{"compound": "vacancy-ordered double perovskite HfCs2Br6", "space_group": "Fm-3m", "method": "r2SCAN", "E_f [eV atom⁻¹]": -2.05, "experimental value": "formation enthalpy = -1793 kJ/mol, or -2.065 eV/atom (298 K)"}